Simulation summary

ZnGa2GeN4 [I-42m] by Boltzmann equation in r2SCAN => fractional contribution of intermode tunnelling to κ_ph at T = 300 K from the phonon Boltzmann equation in r2SCAN 0.22 %, max/min LTC anisotropy at 300 K (DFT-r2SCAN + BTE) 1.05, r2SCAN BTE phonon thermal conductivity κ_ph in the direction of poorest heat conduction at 300 K 84.70 W/m-K, mean fractional phonon linewidth ⟨Γ/ω⟩ at T = 300 K from r²SCAN 0.4 %, average κ_L at 300 K (BTE, r2SCAN) 86.00 W/m-K
O8Te3Zn2 [#15], gap: HSE06, wavelength: 589, thickness: 500 by r2SCAN with independent particles and HSE06's gap, at long wavelengths => zero-frequency IPA refractive index n(0) 2.01, IPA birefringence Δn(0) in the static limit 0.138